DFT results

| formula | space group | system | functional | theoretical energy gap [eV] |
|---|---|---|---|---|
| V2TaNbO8 | C222 | -3% biaxial strain in the (001) plane | GGA-PBE | 0.0 |
| calcium copper oxide (CaCu2O2) | I4_1/amd, no. 141 | constrained to the SrCu2O2 lattice | GGA-PBE | 1.5 |